PBEsol run on tetragonal BeGeSb2 (110) (I-42d), 10.3 Å film finished: electron affinity χ = 4.54 eV
HSE06 run on tetragonal Ba2SrMg (110) (P4mm), 15.0 Å film finished: work function Φ = 2.50 eV